## Sn5In2 (100) [#71], d_slab = 8.5 Å
DFT (r2SCAN) results
electron work function: 4.07 eV

## alpha-PbO2-type germanium dioxide
DFT (r2SCAN) results
G_VRH: 145.4 GPa
polycrystalline Young's modulus (Hill): 367.6 GPa
Poisson's ratio (Voigt–Reuss–Hill average): 0.264
polycrystalline longitudinal sound velocity: 8.475 km s⁻¹
transverse wave speed cT in a polycrystalline solid: 4.798 km s⁻¹
Debye characteristic temperature from elastic data: 759.0 K
experimental value: GeO2 (amorphous): Poisson's ratio 0.192; GeO2 (amorphous, glass): Young's modulus 43.3 GPa; GeO2 (rutile structure, P42/mnm): shear modulus 150.8 GPa (298 K, isotropic average); GeO2 (rutile, P42/mnm): longitudinal speed of sound 8.56 km/s (293 K, Hill average of single-crystal elastic constants, ultrasonic pulse), transverse speed of sound 4.9 km/s (298 K); GeO2 (tetragonal, P42/mnm): Debye temperature 870 K

## TaCs2SBr5 [#107], point defect Cl(Br) (site 2 of 2), on 1 of 20 sublattice sites
DFT (r2SCAN) results
ΔE_sub: -0.40 eV

## GaCuHf4 [#124], point defect V(Hf)^0, 24-atom cell, chemical potentials of the pure elements
rev-vdW-DF2 results
remark: doubtful: it includes the strain energy of another functional's geometry
formation enthalpy: 2.82 eV

## CsCl-type cobalt monosilicide, point defect Cu(Si), on 1 of 16 sublattice sites
DFT (PBEsol) results
a-axis lattice constant: 2.752 Å
average nearest-neighbor distance at the 8-coordinate dopant site: 2.488 Å
change in average atomic volume: 0.007 %

## ZnCuIr2 (110) [#99], d_slab = 7.7 Å
BEEF-vdW results
electronic density of states near the Fermi level (within about 0.2 eV): 0.728 states/eV per atom

## TlRbI2 [#160]
hybrid DFT (HSE06) results
calculated direct band gap: 3.687 eV
direction-averaged hole mass mh (harmonic mean): 1.634 m_0

## In3AgPt2Y3 [#157], point defect In(i)^0, 27-atom cell, chemical potentials of the pure elements
r2SCAN+SOC results
remark: doubtful: it includes the strain energy of another functional's geometry
formation enthalpy: 2.61 eV

## ZnSr4 (101) [#87], d_slab = 3.7 Å
BEEF-vdW results
remark: doubtful: it includes the strain energy of another functional's geometry
specific surface energy: 0.46 J/m^2

## Ru2Ca2O7 [#141], point defect Ta(Ru), on 1 of 8 sublattice sites
TM results
remark: doubtful: it includes the strain energy of another functional's geometry
ΔE_sub: -6.76 eV

## In2RuMg [#63]
DFT (PBEsol) results
lowest optical phonon frequency at Γ (imaginary shown as negative): 75.43 1/cm

## Co3Ir3Ru [#176], point defect V(Co)^0, 28-atom supercell
DFT (PBEsol) results
mean outward displacement of first-shell atoms from the defect site: -0.017 Å
largest atomic shift in the host crystal: 0.050 Å

## ordered Hf0.5Zr0.5SSe [#6], isolated sheet, 1 layer thick
r2SCAN+D3(BJ) results
calculated band gap: 1.09 eV

## Cu3InO2 (010) [#64], d_slab = 11.0 Å
DFT (PBEsol) results
calculated direct band gap: 0.442 eV

## Rh2Ir7La3 [#12], point defect Pd(Rh), on 1 of 6 sublattice sites
hybrid DFT (HSE06) results
ΔE_sub: -0.18 eV

## GaGd3O [#221]
DFT (r2SCAN) results
electronic density of states near the Fermi level (within about 0.4 eV): 0.611 states/eV per atom
spin polarization ratio near the Fermi energy: 23.09 %
maximum spin magnetic moment on a single atom: 6.984 μ_B

## ordered ZrTiGe0.5Si0.5 [#99], point defect Ar(i)^0, 24-atom supercell
DFT (r2SCAN) results
largest atomic shift in the host crystal: 0.252 Å

## CoFe4Zr5 (110) [#123], d_slab = 4.4 Å
PBEsol+DMFT results
largest screened d-shell local moment in the paramagnetic phase: 0.953 μ_B
largest instantaneous d-shell moment m_inst: 1.986 μ_B
quasiparticle mass enhancement: 1.795

## PtK2C6N6 [#162], point defect B(C), on 1 of 18 sublattice sites
hybrid DFT (HSE06) results
calculated largest spacing between adjacent energy levels near the Fermi level: 3.806 eV
calculated energy of the lowest unoccupied state relative to the highest occupied state: 2.722 eV
M_tot per cell: 1 μ_B
maximum spin magnetic moment on a single atom: 0.519 μ_B

## BiAlMg2O6 [#146], point defect V(Bi)^0, 40-atom cell, chemical potentials of the pure elements
hybrid DFT (HSE06) results
remark: doubtful: it includes the strain energy of another functional's geometry
formation enthalpy: 9.42 eV

## TiZrSi [#129]
DFT (r2SCAN) results
electronic density of states near the Fermi level (within about 0.4 eV): 0.780 states/eV per atom

## Ga3NPAs (010) [#44], d_slab = 7.4 Å
DFT (PBEsol) results
calculated band gap: 0.00 eV

## Si5C [P2/m]
DFT (r2SCAN) results
a-axis lattice constant: 6.275 Å
b lattice parameter: 3.573 Å
cell length c: 8.847 Å

## Bi4PtNiRu2Ti4 [#82]
DFT (r2SCAN) results
direction-averaged hole mass mh (harmonic mean): 0.618 m_0
E_mix (ref. Ti2RuNiBi2 and Ti2RuPtBi2, both I-42d): -0.703 meV/atom

## Mg2SiSe4 [#227]
PBEsol+D3 results
remark: doubtful: it includes the strain energy of another functional's geometry
formation energy per atom: -0.84 eV per atom

## BaCuO2 [P4/mmm], F substituting for O, 1 in 16
optB88-vdW results
remark: doubtful: it includes the strain energy of another functional's geometry
ΔE_sub: -2.09 eV

## ordered LiMg0.5Zn0.5N [#160]
SCAN+rVV10 results
direction-averaged hole mass mh (harmonic mean): 0.506 m_0

## InMgLi2 (110) [#225], d_slab = 11.7 Å
rMS-RPBEl results
remark: doubtful
electronic density of states near the Fermi level (within about 0.2 eV): 0.354 states/eV per atom

## AlNi2La5 [#69], point defect Fe(Ni), on 1 of 8 sublattice sites
DFT (PBEsol) results
electronic density of states near the Fermi level (within about 0.4 eV): 1.113 states/eV per atom

## SnIrBaGe (100) [#129], d_slab = 10.5 Å
MS-B86bl results
electron work function: 2.68 eV

## Y4N2STeSe [Cm]
DFT (PBEsol) results
electron band mass: 0.57 m_0

## ZnCs4As2 (11-20) [#166], d_slab = 15.4 Å
DFT (r2SCAN) results
specific surface energy: 0.24 J/m^2